Calculated properties

crystal	system	theory	remark	log10 of the rate constant of the reaction from the adsorbed state in s⁻¹ (250 °C)
methyl-terminated amorphous SiO2 with residual OH (2.8 Si-CH3 and 1.4 OH per nm²), a model of SiOCH	reaction Si(NCO)4 → SiC4N4O4(CH3)* (in which the surface's Si-C bond parts, with what it took from the surface in brackets), lateral cell area 1.45 nm², under 10 Pa of gas	transition-state theory on rev-vdW-DF2//r²SCAN+rVV10	this method missed its lab check on sticking probabilities; one patch of a glass that a learned potential made; the slab may have a lower form; with estimated vibrations	-11.4